First-principles data

Ba₂Zn₂Sn₃ in Cmcm, #63 / r²SCAN / cell volume per atom 29 A^3/atom
Sr10Al2ClF25 in Fd-3m / r²SCAN / B/G 2.02 / longitudinal acoustic velocity 5.35 km/s / speed of sound (transverse waves) 2.92 km/s / average sound speed v_avg 3.26 km/s / T_Debye 398 K / κph,min 1.0 W m⁻¹ K⁻¹
Ca₃Pd₂Bi₃ in Cmcm, #63 / r2SCAN+rVV10 / density of states at the Fermi level 0.31 per eV per atom
MgMnAs2O7 in P21/c / r2SCAN+U shifted to the HSE06 gap / refractive index extrapolated to infinite wavelength 1.76 / high-frequency relative permittivity 3.10 / refractive index at 589 nm 1.78 / static electronic birefringence 0.027 / birefringence at 589 nm 0.027 / Abbe value 44